Calculated properties

Crystal & Symmetry & Case & Theory & Remark & Magnetization M [Bohr magnetons per atom] & measured \\
\hline
FeOF & P4$_1$2$_1$2 & - & OFR2 & not the ground state & 1.59 & - \\
Mn$_5$Pt$_4$Au & P4/mmm & magnetic ordering: ferromagnetic & LDA & - & 2.13 & - \\
Pb$_2$FeNbO$_6$ & Fm$\bar{3}$m & under uniaxial strain of +2.4% in the [110] direction & TPSS & not the ground state & 0.50 & - \\
Pr$_2$O$_2$S & P$\bar{3}$m1 & +1.5% biaxial strain parallel to (11$\bar{2}$0) & MGGAC & - & 0.80 & - \\
FeRuPt$_4$Ni$_4$ & P4mm & +1.5% biaxial strain parallel to (110) & r2SCAN & - & 0.79 & - \\
ZrCo2Al & Pm-3m & - & r2SCAN & - & 0.31 & ZrCo2Al (L2_1, Fm-3m): saturation moment per atom 0.15 μB \\
HfCoNi$_4$ & F$\bar{4}$3m & - & PBEsol & - & 0.37 & - \\
Mn$_2$CoS$_2$O$_4$ & Cm & under uniaxial strain of +0.8% in the [010] direction & LDA & - & 0.57 & - \\
CaFeBi$_2$O$_6$ & R3 & - & r2SCAN & - & 0.20 & - \\
RaCrS$_2$ & P4/nmm & magnetic ordering: ferromagnetic & PBEsol & - & 0.99 & - \\
Fe$_2$Co$_5$Ni & I4/mmm & under uniaxial strain of -2% in the [001] direction & LDA & - & 1.53 & - \\
CrSbS$_4$ & - & 2D sheet & PBEsol & not the ground state & 0.44 & - \\
Sr$_2$FeCuO$_4$ & C2/m & pressurized to 4.5 GPa & HSE06 & - & 0.00 & - \\
IrMn$_3$Ag$_2$ & Pm & -3% biaxial strain parallel to (001) & LDA & - & 0.54 & - \\
VTaMnGe & F$\bar{4}$3m & same cell size and shape as VCrMnGe & SOGGA & - & 0.00 & - \\
VS$_3$ & Cmcm & same cell size and shape as NbS$_3$ & vdW-DF-C09 & - & 0.23 & - \\